With r²SCAN, we obtain for the point defect Clᵢ in boron carbide (B₄C) (Cm, No. 8) (remark: this charge state isn't settled) a r_min(Cl–B), charge state q = +1 of 1.62 Å, a r_min(Cl–B), charge state q = -2 of 1.70 Å and a r_min(Cl–B), charge state q = -3 of 1.66 Å.